Calculated properties

formula & system & method & remark & ICOHP(I-Ti), mean for added I bonded to 1 Ti [eV] & ICOBI-derived mean bond order of I–Ti bonds formed by added I having 1 Ti in the first coordination shell \\
\hline
initially bare TiN(100), after adsorbing 2.8 I per nm² & 0.71 nm² cell & r2SCAN+rVV10 & from a provisional projection & -3.18 & 0.74 \\